First-principles data

compound, space group, system, method, remark, result
polar orthorhombic (Pca21) ZrO2 with Ga on 3.12% of the cation sites and F on 1.56% of the anion sites, -, "stress-free, Zr31GaO63F SQS supercell, one configuration", DFT (PBEsol), not checked against measurements, "Hill bulk modulus, BH 200 GPa; arithmetic mean of the Voigt and Reuss shear moduli 99 GPa"
bare (110)-oriented molybdenum surface, -, "Cl atom (in Cl3Ta; bonded to Ta) of reacted TaCl5 (split into Cl3Ta (on Mo) and 2 × Cl (on Mo)), adsorbed at an areal density of 0.89/nm²", PBEsol ΔSCF on r2SCAN+rVV10 geometries, "not checked against measurements; other products may be lower; a charge-transfer final state, so the main line may lie higher", "Cl 2p3/2 binding energy shift relative to the average over inequivalent Cl atoms bonded to Ta in gas-phase TaCl5, with the adsorbate-free surface's work function added -2.55 eV"
amorphous SiO2 with 4.1 OH groups/nm², -, "Cl atom (bonded to Nb; Cl-Nb 2.33 Å; one of 4 alike) of intact adsorbed NbCl5, adsorbed at an areal density of 0.69/nm²", HSE06 ΔSCF on r2SCAN+rVV10 geometries, "not checked against measurements; one small patch, and a learned potential made the glass; the surface is metastable, as it has a lower form", "EB(Cl 2p3/2) − EB(Cl 2p3/2 of gaseous NbCl5, site bonded to Nb at 2.32 Å) -0.95 eV"
a 4-atom Ir cluster on Ti(0001), -, "lowest form found, unreacted with the surface", DFT (PBEsol), the same calculation in r2SCAN+rVV10 missed its lab check; includes a change of the slab's own moment; the program warned about an electronic state; the slab's magnetism may be an artefact, "binding energy per atom relative to isolated adatoms (positive = bound) -0.07 eV; single-atom removal energy, referenced to an isolated adatom on the surface -0.01 eV; excess energy per atom relative to the bulk metal -0.80 eV; average binding energy per atom of the supported cluster, free-atom reference (positive = bound) 9.18 eV; splitting energy into 2-atom + 2-atom adsorbed clusters 0.21 eV"
amorphous HfO2 with 6.7 OH/nm², -, "inhibitor layer of butanethiol (bound by BuSH + OH* → C4H9S* + H2O), lateral cell area: 1.19 nm²", rev-vdW-DF2//r2SCAN+rVV10, r2SCAN+rVV10 missed its lab check on layers' densities and losses; one patch of a glass that a learned potential made, reaction energy per molecule for raising the grafting density from 0 to 0.8 nm⁻² -0.12 eV; reaction energy per molecule for raising the grafting density from 0.8 to 1.7 nm⁻² -0.09 eV; reaction energy per molecule for raising the grafting density from 1.7 to 2.5 nm⁻² -0.12 eV; reaction energy per molecule for raising the grafting density from 2.5 to 3.3 nm⁻² -0.12 eV; reaction energy per molecule for raising the grafting density from 3.3 to 4.2 nm⁻² 0.55 eV
a free-standing (-111) film of 6 cation layers cut from monoclinic (P21/c) HfO2, -, "bare, doped with 1 La for Hf and 1 F for O per 44 Å² cell, dopants in the second cation layer", r2SCAN on r2SCAN+rVV10 geometries, not checked against measurements, solution energy (taking up hexagonal La2O3 and HF and giving off monoclinic HfO2 and H2O) 0.185 eV per La; change in the vacuum level difference across the slab relative to the undoped slab (surface closer to the dopants minus surface farther away) 0.48 eV
"Cu (111), bare", -, "reaction Hf(OiPr)4 → C12H27HfO4* + H* (by C-H scission; Hf(OiPr)4 = tetraisopropoxohafnium) at a full inhibitor layer of acetylacetone (enol) (bound by Hacac → C5H7O2* + ½ H2; 2.7 per nm²), lateral cell area: 1.48 nm²", rev-vdW-DF2//r2SCAN+rVV10, "not checked against measurements; an unconfirmed saddle; the inhibitors move aside, over an unknown barrier", "ΔE‡ relative to the separated reactants 0.27 eV; reaction barrier from the adsorbed state 1.01 eV; ΔETS, inhibited minus uninhibited surface, each at its best site 0.67 eV"
O_N in the TaN(001)/m-HfO2(001)/TaN(001) stack, -, "site in the electrode's interface layer (interface 1), CN(Ta) = 5, 7.5×10¹³ cm⁻²", HSE06 hybrid DFT, one site in one model; only its sign was checked against measurements, electron Schottky barrier shift (positive if the effective work function rises) -0.05 eV
[Zn(H2O)6]²⁺ + C2H8N2 = [Zn(C2H8N2)(H2O)4]²⁺ + 2 H2O (aqueous), -, "ligand, in any protonation state: ethylenediamine", r2SCAN-D4/SMD//B3LYP-D4 with 12 explicit outer waters, the same calculation in ωB97M-V/SMD missed its lab check; the method's mean absolute error on like measurements is 1.9 log units; a structure keeps a stray imaginary mode, log10 of the association constant at 25 °C 9.8
clean (110) surface of NiAl, -, "surface Al atom (bonded to 6 Ni and 4 Al, and to Cl of the adsorbate; 0.1 Å above the adsorbate-free surface's top heavy atom; one of 4 alike) beside intact adsorbed TaCl5, adsorbed at an areal density of 1.08/nm²", PBEsol ΔSCF on r2SCAN+rVV10 geometries, "its lab check passed, but had no case like this", Al 2p3/2 relative binding energy (substrate line set to zero) 0.41 eV
"Ca and Zr co-doped wurtzite AlN (16.7% and 16.7% of cation sites, respectively)", -, "(0001) thin film under -3% biaxial strain, one quasirandom Al32Ca8Zr8N48 supercell, monodomain state", DFT-LDA, not checked against measurements, elastic tensor component C11 272 GPa; elastic tensor component C12 143 GPa; elastic tensor component C13 131 GPa; elastic tensor component C33 277 GPa; elastic tensor component C44 55 GPa
"Si(100)-(2×1), with one OH and one H on each dimer, and every OH on the same side of the row", -, "surface Si atom (bonded to H and 2 Si, and to F of the adsorbate; 1.5 Å below the adsorbate-free surface's top heavy atom) beside reacted SF6 (split into F4S (with no bond to the surface) and 2 × F (on Si)), coverage 0.85 per nm²", PBEsol ΔSCF on r2SCAN+rVV10 geometries, "its lab check passed, but had no case like this; other products may be lower", binding energy Eb of the silicon 2p3/2 level with respect to the vacuum level of the surface without adsorbates (calibrated to one measured line) 104.93 eV; Si 2p3/2 relative binding energy (substrate line set to zero) 1.22 eV
Cu2O(100) slab with 5.6 bridge-bonded OH per nm² (native Cu oxide model), -, "reaction O-H* + HfCl4 → O-HfCl3* + HCl at a full inhibitor layer of acetylacetone (enol) (bound by Hacac + OH* → C5H7O2* + H2O; 2.8 per nm²), 1.43 nm² surface unit cell, gas-phase pressure of 10 Pa", transition-state theory on optB88-vdW//r2SCAN+rVV10, not checked against measurements; with estimated vibrations, "log₁₀ of the net reaction rate per surface site (s⁻¹) at 150 °C, side reactions ignored -8.1; log₁₀ of the net reaction rate per surface site (s⁻¹) at 250 °C, side reactions ignored -6.7; log₁₀ of the net reaction rate per surface site (s⁻¹) at 350 °C, side reactions ignored -5.7"
L12 ZrRh3, Pm-3m, "(111) surface orientation, in-plane transport direction orthogonal to [10-1], no grain boundaries, purely diffuse surface scattering", r2SCAN + a Boltzmann size-effect model, not checked against measurements; its bulk resistivity comes from a calculation that missed its lab check, "ρ(295 K) of a square wire, w = h = 5 nm 27.3 μΩ cm; ρ(295 K) of a square wire, w = h = 10 nm 19.4 μΩ cm; ρ(295 K) of a square wire, w = h = 20 nm 15.4 μΩ cm"
"N/NiSi(010) (atomic adlayer, Ni/Si-terminated surface, b < a < c)", -, simulation cell of 1.16 nm² in the surface plane, rev-vdW-DF2, not checked against measurements; the surface itself rearranges; lies above a mixture of thinner and denser layers in rev-vdW-DF2, "average formation energy per adsorbed species at 14.7 per square nanometre, relative to N2 in the gas phase -0.30 eV"
the reaction NbBr* + H* → Nb* + HBr* on Si-terminated NbSi2(10-12), -, -, harmonic transition-state theory on r2SCAN+rVV10//rev-vdW-DF2, "the same calculation in rev-vdW-DF2 missed its lab check on barriers; only an estimate, as no saddle converged", "log10 of the site-normalized forward rate constant in s⁻¹ at unit coverages, 200 °C -14.9; log10 of the site-normalized forward rate constant in s⁻¹ at unit coverages, 300 °C -9.9; log10 of the site-normalized forward rate constant in s⁻¹ at unit coverages, 400 °C -6.4"
Pt5AgSi, P4/mmm, -, HSE06 hybrid DFT, not checked against measurements, "ballistic-limit conductance per cross-sectional area, current crossing the (001) plane 0.840 ×10¹⁵ S/m²; ballistic-limit conductance per cross-sectional area, current crossing the (100) plane 0.833 ×10¹⁵ S/m²; ballistic-limit conductance per cross-sectional area, current crossing the (110) plane 0.832 ×10¹⁵ S/m²; ballistic-limit conductance per cross-sectional area, current crossing the (101) plane 0.868 ×10¹⁵ S/m²; ballistic-limit conductance per cross-sectional area, current crossing the (111) plane 0.834 ×10¹⁵ S/m²; average Sharvin conductance per unit area over all plane orientations 0.854 ×10¹⁵ S/m²"
gas-phase dissociation Me2S2⁻ → CH3SS⁻ + CH3, -, parent molecule: dimethyl disulfide, ωB97M-V//ωB97X-D3(BJ), not checked against measurements, reaction energy for dissociation at 0 K 0.89 eV
gaseous BHI2, -, name: diiodoborane, binary-encounter-Bethe (BEB) theory on Hartree-Fock orbitals with an ωB97M-V threshold, not checked against measurements, total electron-impact ionization cross section Q_ion(70 eV) 12.2 Å²; total electron-impact ionization cross section Q_ion(100 eV) 11.2 Å²; total electron-impact ionization cross section Q_ion(200 eV) 8.13 Å²; total electron-impact ionization cross section Q_ion(500 eV) 4.46 Å²; total electron-impact ionization cross section Q_ion(1000 eV) 2.63 Å²
anation of [Cu(H2O)4]⁺ by Br⁻ to yield [CuBr(H2O)3] and H2O in aqueous medium, -, -, DLPNO-CCSD(T)/CBS//B3LYP-D4 plus ωB97M-V/SMD solvation with no outer waters, the same calculation in ωB97M-V/SMD missed its lab check; the method's mean absolute error on like measurements is 9.5 log units, log10 of the association constant at 25 °C 11.0
clean (110) surface of RuAl, -, "F atom (in F5Mo; bonded to Mo) of reacted MoF6 (split into F5Mo (on Al and Ru) and F (on Al and Ru)), adsorbed at an areal density of 1.00/nm²", PBEsol ΔSCF on r2SCAN+rVV10 geometries, not checked against measurements; other products may be lower, ΔEB(F 1s) relative to Mo-bonded F in MoF6 gas with the surface's pre-adsorption work function added -3.98 eV
"Ir_4/WC(0001)-W (clean surface, W-terminated)", -, minimum-energy piled-up or vertical arrangement, r2SCAN+rVV10, -, smallest Ir-Ir separation within the cluster 2.42 Å; shortest distance to a surface W atom 2.37 Å; Σq_Bader over the cluster atoms -2.34 e; Hirshfeld-partitioned net spin moment on the supported cluster 0.5 μ_B; adhesion energy relative to the free cluster frozen in its supported geometry (positive = bound) 16.62 eV
amorphous In-Ga-Zn oxide (In:Ga:Zn = 2:1:1), -, "Ga atom (bonded to 4 O; 2.48 Å from the defect) at interstitial H (charge +1; as a hydroxyl; nearest metals Ga at 2.5 Å, Zn at 2.6 Å, In at 2.7 Å, Zn at 2.8 Å and In at 3.0 Å)", HSE06 on r2SCAN geometries, such values missed their lab check; a learned potential made the glass; includes a lasting rearrangement of the glass, ⁷¹Ga C_Q 17.4 MHz
surface reaction SiHN(C(CH3)(NCH3))(CH3)(ads) → Me-amd(ads) + SiH(ads) on Ru(0001), -, "Me-amd: N,N'-dimethylacetamidinate", harmonic transition-state theory on optB88-vdW//rev-vdW-DF2, the same calculation in rev-vdW-DF2 missed its lab check on barriers, log10(kf/s⁻¹) at 200 °C 10.9; log10(kf/s⁻¹) at 300 °C 11.4; log10(kf/s⁻¹) at 400 °C 11.8; log10 of the reverse reaction rate per site in s⁻¹ at unit coverages and 300 °C 8.6